Calculated properties

| Compound | Space group | System | measured | Method | Remark | Result |
|---|---|---|---|---|---|---|
| gaseous InH2(NMe3) | - | name: dihydrido(trimethylamine)indium | - | binary-encounter-Bethe (BEB) theory on G0W0 levels//ωB97X-D3(BJ) | not checked against measurements | electron-impact ionization rate coefficient (Maxwellian electrons, kT = 2 eV) 1.3e-15 m³/s; electron-impact ionization rate coefficient (Maxwellian electrons, kT = 3 eV) 6.5e-15 m³/s; electron-impact ionization rate coefficient (Maxwellian electrons, kT = 5 eV) 3.1e-14 m³/s; electron-impact ionization rate coefficient (Maxwellian electrons, kT = 10 eV) 1.3e-13 m³/s |
| elementary step SiICH3* → CH3* + SiI* over Si/Ti-terminated C54-TiSi2(131) with lattice axes ordered a < b < c | - | - | - | harmonic transition-state theory on optB88-vdW//rev-vdW-DF2 | the same calculation in rev-vdW-DF2 missed its lab check on barriers | log10 of the forward rate constant in s⁻¹ (200 °C) -1.8; log10 of the forward rate constant in s⁻¹ (300 °C) 0.7; log10 of the forward rate constant in s⁻¹ (400 °C) 2.5; log10 of the backward rate constant in s⁻¹ (300 °C, per site at unit coverages) -1.0 |
| elementary step SiH4* → SiH3* + H* on the Cl-precovered (8.8 per nm²) Si-terminated RhSi(011) surface of MnP type, axes b < a < c | - | 1.58 nm² cell | - | optB88-vdW//rev-vdW-DF2 | the same calculation in rev-vdW-DF2 missed its lab check on clean surfaces' barriers; the saddle is mainly another motion than the bond's breaking; it binds differently on the clean surface | energy of the transition state less that on the clean surface, both relative to the gas 0.46 eV |
| amorphous InGaZnO4 surface at a coverage of 6.9 OH per nm² | - | In atom (bonded to 3 N, and to O of the surface) of intact adsorbed In(NMe2)3, coverage 0.86 per nm² | - | r²SCAN ΔSCF on r²SCAN+rVV10 geometries | its lab check passed, but had no case like this; one small patch, and a learned potential made the glass; the surface is metastable, as it has a lower form | core-level In 3d5/2 binding-energy shift (relative to the substrate's own line) 1.18 eV; initial-state part of the In 3d5/2 shift (relative to the substrate's own line) 1.19 eV; final-state (screening) part of the In 3d5/2 shift (relative to the substrate's own line) -0.01 eV |
| 3C-SiC | F-43m | B on Si's site, net spin 1 μB at charge 0 and 0 μB at charge -1 | SiC (3C, F-43m): defect level above the valence band = 350 meV, or 0.35 eV (for B, acceptor, Si site), defect level above the valence band = 0.3 eV (for B, acceptor, shallow level) | DD-r²SCAN | - | transition level above valence band (0/-1) 0.62 eV; transition level below conduction band (0/-1) 1.98 eV |
| amorphous Si2N2O surface with 1.7 NH2/nm², 3.4 OH/nm² and 3.4 NH/nm² | - | etch step (*N)(*O)2Si(NH2) + HF(g) + NH3(g) → (*N)(*O)2SiF + NH3(g) + NH3(g) (HF replacing NH2, with NH3 as the proton's relay), at the Si that starts bonded to O at 1.63, O at 1.64, N at 1.71 and N at 1.72 Å, whose 1.71 Å bond breaks, 1.18 nm² cell | - | r²SCAN+rVV10 | one patch of a glass that a learned potential made; one site of one small amorphous model; the surface is metastable, as it has a lower form | highest occupied level of the slab (before the step, relative to vacuum) -5.59 eV; lowest unoccupied level of the slab (before the step, relative to vacuum) -1.15 eV |
| monoclinic hafnium dioxide | P21/c | F-Sc pair (F_O–Sc_Hf), charge -1, spin 1/2, on the O site with 3 Hf at a mean 2.08 Å, about C1 symmetry, nucleus: Hf with 7 O at 2.07 to 2.24 Å, 3.22 Å from the atom with the most spin | - | r²SCAN on HSE06 geometries | hardly checked against measurements for such a metal; the orbital term is left out, and may be large; the isotropic part lacks core polarization | isotropic ¹⁷⁷Hf hyperfine coupling a -25.1 MHz; axial ¹⁷⁷Hf hyperfine coupling b (A∥ = a + 2b) 4.88 MHz |
| monoclinic P21/c Hf0.5Zr0.5O2 with 18.8% cation-site Pr doping and 4.69% of O sites vacant for charge compensation | - | stress-free, one quasi-random Hf13Zr13Pr6O61 cell | - | r²SCAN+rVV10 | - | density 7.576 g/cm³; effective polar phonon frequency 314 cm-1 |
| silicon-I | - | Al-Ni pair (Al_Si–Ni_i), charge -1, Cs symmetry, atom: the defect's Al, with 4 Si and 1 Ni as neighbours | - | r2SCAN | - | single-atom (Einstein) wavenumber (stiffest axis, with all other atoms held) 409 cm-1; single-atom (Einstein) wavenumber (middle axis, with all other atoms held) 325 cm-1; single-atom (Einstein) wavenumber (softest axis, with all other atoms held) 273 cm-1; single-atom (Einstein) wavenumber (stiffest axis, with all other atoms held, 64-site cell, one k-point) 414 cm-1 |
| Si(110)–SiO2 interface | - | O atom (bonded to 1 Si at 1.61 Å and 1 As at 1.77 Å with an angle of 150°; bonded to the added As; 1.9 Å into the amorphous SiO2 from the interface) at a Si dangling bond (backed by two O and one Si) with As in place of the Si (charge 0; 1.5 Å into the amorphous SiO2 from the interface) in a stack | - | HSE06 | one small model of the interface | intrinsic-atomic-orbital (IAO) charge of O (ground state) -0.87 e |
| Zn0.67Mg0.33O:Ce with compensating cation vacancies, layered hexagonal with the layers fixed flat, cation-site fractions 2.08% Ce and 2.08% vacant | - | stress-free, one quasi-random Zn30Mg16CeO48 cell | - | LDA | not checked against measurements | energy relative to the wurtzite phase 53.1 meV per formula unit |
| free-standing Hf0.5Zr0.5O2 slab (parent phase: polar orthorhombic Pca21, orientation: (100), cation layers: 6) | - | polar axis c, Hf and Zr in alternate planes, 1×2 cell, bare, doped with 2 In for Hf and 1 O vacancy per 51 Å² cell, dopants in the second cation layer at the face with the lower vacuum level before doping | - | r²SCAN+rVV10 | this method missed its lab check; the doped film is only metastable with the dopants in the middle; includes a rearrangement of a face with the dopants in the middle | segregation energy from the film's middle (negative if favorable) -0.092 eV per In |